Computed values

Cs1 Na1 O1 in P4/nmm; r2SCAN+rVV10; density of states effective mass for electrons: 0.37 m0; N_C (300 K): 5.6e+18 cm^-3; energy separation between the two lowest conduction bands: 0.16 eV; m_h: 4.4 m0; m_dh*: 15 m0; effective valence band density of states (300 K): 1.4e+21 cm^-3